Calculated properties

formula & symmetry & theory & ΔE$_f$ [eV per atom] \\
\hline
Mn$_2$TlAsTe & I4mm, No. 107 & r²SCAN+rVV10 & -0.42 \\